Crystal, System, Functional, Smallest Fe–O_carboxyl WBI, Highest Fe–O(carboxyl) Wiberg bond order, Wiberg bond index (WBI) for Fe–N(amine), Wiberg index for the iron–hydroxide bond
[Fe(C₁₀H₁₂N₂O₈)(OH)]²⁻ in aqueous solution, "distorted pentagonal bipyramidal, sextet, ligand bound by 2 amine N and 4 carboxyl O; ligand, in any protonation state: ethylenediaminetetraacetate", ωB97M-V/SMD//B3LYP-D4 with no outer waters, 0.19, 0.29, 0.16, 0.49